Simulation summary

When WN (δ, WC-type, P-6m2) is measured, the formation enthalpy is -24.5 kJ/mol (298 K). When hexagonal WN (P6_3mc, hexagonal) (wurtzite starting geometry) is calculated with PET-OMAD-S (machine-learned potential), the formation energy is -0.24 eV/atom.

We ran DFT-PBEsol on tetragonal Cs2SnBrI5 (I4mm, tetragonal) and found that its formation energy is -1.19 eV/atom.

We ran PET-OMat-S (machine-learned potential) on trigonal Co5Ni3SiGe3 (P3m1, trigonal) and found that its formation energy is -0.22 eV/atom.

We ran DFT-PBE on hexagonal VTaSe4 (P-6m2, hexagonal) (spin-polarized, FM) (remark: doubtful: it includes the strain energy of another functional's geometry) and found that its formation energy is -0.73 eV/atom.

When monoclinic CeHfO4 (C2/c, monoclinic) is calculated with DFT-PBEsol, the formation energy is -3.55 eV/atom.

We ran PBE+D3 on Cd2Zn5STe6 (R3m) (remark: doubtful: it includes the strain energy of another functional's geometry) and found that its formation energy is -0.42 eV/atom.

When tetragonal IrNiSi4 (P4/mmm, tetragonal) is calculated with LAK, the formation energy is -0.36 eV/atom.

When monoclinic ordered SnS0.25Se0.5Te0.25 (Pm, monoclinic) is calculated with MS2 (remark: doubtful: it includes the strain energy of another functional's geometry), the formation energy is -0.37 eV/atom.

When monoclinic LaCN (C2/m, monoclinic) is calculated with DFT-PBEsol (remark: doubtful: the cell isn't fully relaxed), the formation energy is -0.48 eV/atom.

When trigonal GeHfO4 (P321, trigonal) is calculated with DFT-PBEsol, the formation energy is -2.34 eV/atom.

We ran DFT-PBEsol on monoclinic ordered PdNiSi0.5Ge1.5 (Pm, monoclinic) (remark: doubtful: it includes the strain energy of another functional's geometry) and found that its formation energy is -0.45 eV/atom.

When monoclinic ordered YSc0.5In0.5N2 (Cm, monoclinic) is calculated with PET-OMAD-S+D3(BJ) (machine-learned potential), the formation energy is -1.51 eV/atom.

When trigonal HfZrTaN3 (P3m1, trigonal) is calculated with SevenNet-l3i5 (machine-learned potential), the formation energy is -1.48 eV/atom.

We ran PBE+U on orthorhombic Na2MnTlF7 (Ima2, orthorhombic) and found that its formation energy is -2.69 eV/atom.

We ran vdW-DF-cx on tetragonal BeSnO2 (I-42d, tetragonal) (remark: doubtful: it includes the strain energy of another functional's geometry) and found that its formation energy is -1.84 eV/atom.

When rhombohedral ordered ScIn0.5Ga0.5S3 (R3, rhombohedral) is calculated with DFT (LDA) (remark: doubtful: it includes the strain energy of another functional's geometry), the formation energy is -1.32 eV/atom.

We ran DFT-PBE on tetragonal Rb3VSe4 (I-42m, tetragonal) and found that its formation energy is -0.97 eV/atom.

We ran DFT-PBE on monoclinic ordered Hf0.5Zr0.5NbS4 (C2/m, monoclinic) and found that its formation energy is -1.25 eV/atom.

When tetragonal InGa2P3 (I-4m2, tetragonal) is calculated with DFT-PBEsol, the formation energy is -0.31 eV/atom.

We ran DFT-PBE on hexagonal Nb7Ni6B8 (P6/m, hexagonal) and found that its formation energy is -0.55 eV/atom.

Experiment gives SiO2 (P3221) a formation enthalpy of -910.7 kJ/mol (alpha quartz, single crystal, 298.15 K). When α-quartz SiO2 is calculated with vdW-DF, the formation energy is -2.72 eV/atom.

When tetragonal ordered In0.2Ga0.8As (I-4m2, tetragonal) is calculated with r2SCAN+D3(BJ) (remark: doubtful: it includes the strain energy of another functional's geometry), the formation energy is -0.41 eV/atom.

When hexagonal NbSiC2 (P6_3mc, hexagonal) is calculated with PET-OMAD-S (machine-learned potential), the formation energy is 0.11 eV/atom.

We ran DFT-PBEsol on rhombohedral Co2Pt2SnSb (R3m, rhombohedral) and found that its formation energy is 0.01 eV/atom.